interstitial H near the interface of monoclinic HfO2(001) on amorphous SiO2, 3.2 Å into the amorphous SiO2 from interface 2, bonded to 1 O at charge +1, bonded to 1 Si at charge -1; HISS (remark: one site in one model; one charge is only metastable; its depth differs with its charge; the same calculation in HSE06 missed its lab check); trap level Et(+1/0) above EV of monoclinic HfO2 6.62 eV